r2SCAN+rVV10 predicts that Bi replacing In (BiIn) in B2 InRh (1 in every 16 substituted) has a substitutional energy of 2.09 eV. PET-OMAD-S (machine-learned potential) gives P replacing Cu (PCu) in Ca2CuO3 (dicalcium cuprate) (space group #71) (1 in every 5 substituted) a substitutional energy of -1.77 eV. DFT (PBEsol) predicts that Al substituting for Si (next to 4 Nb, 9 Si and 1 Ti) in TiNb2Si6 (space group C222) (1 in 24) has a substitutional energy of 0.54 eV. r2SCAN+SOC gives Ga substituting for Mo in γ-MoC (space group P-6m2) (1 in 18) a substitutional energy of 4.28 eV. DFT (PBEsol) predicts that Hf replacing Ti (HfTi) (site 1 of 8) in intermetallic Ti2Ta (space group #11) (1 in every 32 substituted) has a substitutional energy of 0.13 eV. DFT (LDA) gives Nb substituting for Ta in TaWS4 (space group Pmmn) (1 in 4) (remark: doubtful: it includes the strain energy of another functional's geometry) a substitutional energy of -0.06 eV. DFT (LDA) predicts that Ga substituting for Ti in TiCu2Al (space group Fm-3m) (1 in 8) (remark: doubtful: it includes the strain energy of another functional's geometry) has a substitutional energy of 1.16 eV. hybrid DFT (HSE06) predicts that Ga replacing Al (GaAl) (site 2 of 4) in intermetallic Hf3NbAl8 (space group #8) (1 in every 24 substituted) has a substitutional energy of 0.03 eV. PET-OMat-S (machine-learned potential) predicts that In replacing Sn (InSn) (11-fold site) in intermetallic LaRhSn5 (space group #123) (1 in every 20 substituted) has a substitutional energy of -0.14 eV. hybrid DFT (HSE06) gives Ni replacing Cu (NiCu) in intermetallic Sc3Cu (space group #62) (1 in every 8 substituted) a substitutional energy of -0.45 eV. SCAN+rVV10 predicts that S replacing Se (SSe) in ordered CaSe0.25Te0.75 (space group #65) (1 in every 4 substituted) (remark: doubtful: it includes the strain energy of another functional's geometry) has a substitutional energy of -0.18 eV. SOGGA gives Ni replacing Sn (NiSn) in intermetallic IrSn (space group #164) (1 in every 18 substituted) (remark: doubtful: it includes the strain energy of another functional's geometry) a substitutional energy of 2.87 eV. DFT (PBEsol) predicts that Cs replacing K (CsK) (site 2 of 2) in NaK2SbCl6 (space group #146) (1 in every 8 substituted) has a substitutional energy of -0.19 eV. r2SCAN-L gives Pt replacing Pd (PtPd) in intermetallic Pd2Cu2Sn (space group #12) (1 in every 12 substituted) (remark: doubtful: it includes the strain energy of another functional's geometry) a substitutional energy of 0.00 eV. PET-OMat-S (machine-learned potential) gives Sn replacing Si (SnSi) in Sc3MnAl3Si2 (scandium manganese aluminum silicide) (space group #157) (1 in every 6 substituted) (remark: not the ground state) a substitutional energy of 0.86 eV. SG4 predicts that In substituting for Zn in LaZnSi (space group P63/mmc) (1 in 12) (remark: doubtful: it includes the strain energy of another functional's geometry) has a substitutional energy of 0.22 eV. DFT (PBEsol) gives Pt substituting for Pd (12-fold site) in Pd5Al2 (space group C2/c) (1 in 20) a substitutional energy of -0.10 eV. DFT (PBEsol) gives As substituting for O (next to 6 Sr) in BaSr3O4 (space group Pm-3m) (1 in 16) a substitutional energy of 5.94 eV. BEEF-vdW gives Ga replacing Zn (GaZn) in Li2ZnSi (lithium zinc silicide) (space group #164) (1 in every 18 substituted) (remark: doubtful) a substitutional energy of 0.20 eV. hybrid DFT (HSE06) predicts that Sn replacing Sb (SnSb) in Li3SbS4 (lithium thioantimonate) (space group #121) (1 in every 8 substituted) has a substitutional energy of 1.21 eV. hybrid DFT (HSE06) gives Te substituting for Ge in rutile GeO2 (space group P42/mnm) (1 in 8) (remark: doubtful: it includes the strain energy of another functional's geometry) a substitutional energy of 4.93 eV. r2SCAN+rVV10 gives Bi substituting for Se in CdZn2SSe2 (space group I-4m2) (1 in 10) (remark: doubtful: it includes the strain energy of another functional's geometry) a substitutional energy of 3.00 eV. DFT (r2SCAN) predicts that P substituting for C in Ti2CO (space group I41/amd) (1 in 8) has a substitutional energy of 2.04 eV. DFT (LDA) gives Al substituting for Ge (10-fold site) in LaGe5 (space group Immm) (1 in 20) (remark: doubtful: it includes the strain energy of another functional's geometry) a substitutional energy of -0.08 eV. r2SCAN+rVV10 gives Cu substituting for Pd (8-fold site) in Ti3Pd4 (space group R-3) (1 in 16) a substitutional energy of 0.86 eV. DFT (r2SCAN) predicts that Pb replacing Ga (PbGa) in intermetallic Mg4RhGa (space group #140) (1 in every 4 substituted) (remark: doubtful) has a substitutional energy of 0.60 eV. DFT (r2SCAN) gives Mn substituting for Si in HfNi2Si2 (space group I4/mmm) (1 in 10) a substitutional energy of 2.30 eV. DFT (LDA) predicts that Sb replacing Sn (SbSn) (site 1 of 2) in ordered Hf0.5Zr0.5SnSe4 (space group #156) (1 in every 6 substituted) (remark: doubtful: it includes the strain energy of another functional's geometry) has a substitutional energy of 0.67 eV. DFT (r2SCAN) predicts that Si substituting for Sb in AgCuSb (space group P4/nmm) (1 in 8) has a substitutional energy of 0.57 eV. r2SCAN+rVV10 gives Ge replacing Hg (GeHg) in montroydite (mercury(II) oxide) (space group #62) (1 in every 16 substituted) a substitutional energy of -1.69 eV. DFT (PBEsol) gives Se replacing Mg (Se_Mg) (site 2 of 2) in Mg3V2O8 (magnesium orthovanadate) (space group #64) (1 in every 6 substituted) a substitutional energy of 7.07 eV. r2SCAN+SOC gives Ga replacing Ge (GaGe) in GeSi12C (space group #160) (1 in every 4 substituted) (remark: doubtful: it includes the strain energy of another functional's geometry) a substitutional energy of 0.52 eV.